formula; space group; system; method; calculated bandgap [eV]
CaAl2Te4; I422; +3% biaxial strain in the (110) plane; CAM-B3LYP; 4.64